Simulation summary

Neutral V_Se in palladium selenide (Pd3Se2) (R32) (selenium-rich environment) was studied in DFT-r2SCAN, where its formation energy E_f equals 2.75 eV.
A (010)-oriented surface of intermetallic La2Au (Pnma) was studied in DFT-PBEsol, where its work function φ equals 2.90 eV.
Within DFT-HSE06, Li2Ba3(O2)4 (P-1) is found to have an average volume per atom of 14.6 A^3/atom.
A (001)-oriented surface of La8Sc8SbAsSe12S8Br2 (P1) was studied in DFT-r2SCAN, where its surface energy γ equals 0.63 J/m2.
Within DFT-r2SCAN, lithium aluminum arsenide (Li3AlAs2) (Cmce) is found to have a formation energy of -0.83 eV per atom.
Within DFT-r2SCAN, a (211)-oriented surface of iron(II) chromite (I41/amd) (remark: may be polar) is found to have a surface energy γ of 1.58 J/m2.
Within r2SCAN+rVV10, HfZrGe2SbTe (P4/nmm) is found to have a magnetization M of 0.00 μB/atom.
BaBeGeO4 (P31c) was studied in DFT-r2SCAN, where its average volume per atom equals 13.8 A^3/atom.